DFT results

With MACE-MPA-0 (machine-learned potential), we obtain for a 2D slab of ordered InTe0.25Se0.625S0.125 (uniaxially strained in-plane by +1.5%, normal to a shortest lattice vector) an E_strained − E_unstrained of 1.146 meV atom⁻¹ and a 2D uniaxial stress σ (positive in tension) of 0.657 N/m.